InGaZnO<sub>4</sub> in a low-density amorphous state at 5.24 g/cm³, O atom (bonded to 1 Ga and 2 Zn at 1.83 to 1.95 Å), non-defective cell, melt-quench realization 8
functional: HSE06 on r²SCAN geometries
remark: such values missed their lab check; a learned potential made the glass
¹⁷O C_Q: 5.89 MHz